With DFT (r2SCAN), we obtain for a (10-11) slab of Zr2Ti3Os (space group R-3m) a surface energy of 2.2 J/m².

With DFT (r2SCAN), we obtain for a (210) slab of YNi27Si26 (space group Pm-3m) (non-spin-polarized) (remark: perhaps lowered by a distortion) a surface energy of 0.5 J/m².

Calculations on a (010) slab of NiCrO4 (space group Cmcm) with DFT (r2SCAN) yield a surface energy of 0.8 J/m².

Calculations on a (150) slab of Ca2AuN (space group Cmcm) with DFT (r2SCAN) yield a surface energy of 0.7 J/m².

Calculations on a (001) slab of CuIn3P2S2 (space group P-4m2) with r2SCAN+rVV10 (remark: may be polar) yield a surface energy of 1.1 J/m².

Calculations on a (111) slab of CeIrZn2 (space group Cmcm) with DFT (r2SCAN) yield a surface energy of 1.4 J/m².

Calculations on a (10-14) slab of CdInSbTe (space group R3m) with DFT (r2SCAN) yield a surface energy of 0.5 J/m².

Calculations on a (10-13) slab of MgNiIn (space group P6_3/mmc) (non-spin-polarized) with DFT (r2SCAN) yield a surface energy of 1.0 J/m².